Task: estimate the PET-MAD-S 1.6 (machine-learned potential) result for Lu6Se5 (C2/m).
Answer: bulk elastic modulus 79 GPa

Task: estimate the PBEsol result for H3La (P6_3/mmc).
Answer: formation energy from the elements -0.63 eV per atom

Q: What does HSE06 give for WZr8 (I4/mmm)?
A: The atomic volume is 22.3 Å^3/atom.

In the lab, O2Ti (I41/amd) shows an electron mass of 1 m_e (anatase, approximate).
Q: What does PBEsol give for anatase O2Ti?
A: The CBM effective mass is 0.56 m_0.